DFT results

[PET-MAD-S 1.6 (machine-learned potential)] WZrS2Te2 [Pm] (remark: doubtful: it includes the strain energy of another functional's geometry): E_form = -0.8 eV atom⁻¹